crystal  space group  theory  energy of formation [eV/atom]
Pd₂O₅S  P1̄  r2SCAN+rVV10  -0.9
CrTi₆Te  Pm3̄  r²SCAN  -0.1
Cs₄CNBr₃  R3m  r²SCAN  -1.5
Ca3HfO5  Pbca  r²SCAN  -3.4